Calculated properties

GFN1-xTB (tight binding) run on Mo2SSe3 (No. 156), +1.5% biaxial strain in the (0001) plane (remark: doubtful: it relaxed to a cell whose proportions differ from the given one's by over 8%; without LO-TO splitting) finished: highest zone-center phonon frequency = 353 cm-1